Computed values

compound & symmetry & system & functional & E$_{vac}$ − E$_{CBM}$ [eV] \\
\hline
IrAsTe & Pca21 & (010) surface, 18.5 Å film & TASK & 3.96 \\
ordered Ga$_{0.5}$Al$_{1.5}$NP(11-20) & P3m1, no. 156 & 7.0 Å thick layer & HISS & 3.27 \\